BaCu3NbO5 (barium copper niobium oxide) (P222_1, orthorhombic) was studied in r²SCAN, where its net magnetization equals 0.0 μ_B/atom.
Within r²SCAN+U, Cu2PtO4 (copper platinum oxide) (C2/m, monoclinic) is found to have a net magnetization of 0.0 μ_B/atom.
NbCo2As3 (niobium cobalt arsenide) (Pmn2_1, orthorhombic) was studied in r²SCAN+rVV10 (remark: the magnetic order is undecided), where its net magnetization equals 0.1 μ_B/atom.
Within r²SCAN, Cu13CrGe3S16 (P-43n, cubic) (remark: the magnetic order is undecided) is found to have a net magnetization of 0.0 μ_B/atom.
Within r²SCAN, Sr2Ga3Si4 (strontium gallium silicide) (C2/m, monoclinic) is found to have a net magnetization of 0.0 μ_B/atom.
AgInZrTe4 (silver indium zirconium telluride) (P1, triclinic) was studied in r²SCAN+rVV10, where its net magnetization equals 0.0 μ_B/atom.
NbV2Se2 (niobium vanadium selenide) (I4/mmm, tetragonal) was studied in r²SCAN+rVV10 (remark: the magnetic order is undecided), where its net magnetization equals 0.0 μ_B/atom.
Within r²SCAN, Pt4Ge (platinum germanide) (P-1, triclinic) is found to have a net magnetization of 0.0 μ_B/atom.
the Fe-Pt compound Fe3Pt (Fm-3m, cubic) was studied in r²SCAN, where its net magnetization equals 2.3 μ_B/atom. Measurements on Fe3Pt (Cu3Au type, Pm-3m) find a saturation moment per atom of 2.24 μB (0 K, ordered state).
Ba2CoN (I4/mcm) was studied in GGA-PBEsol, where its net magnetization equals 0.0 μ_B/atom.
Mn2Ni3Si3 (Pm) was studied in r²SCAN, where its net magnetization equals 0.0 μ_B/atom.
Th3OsH4O4 (P4/mmm, tetragonal) was studied in r²SCAN+rVV10, where its net magnetization equals 0.0 μ_B/atom.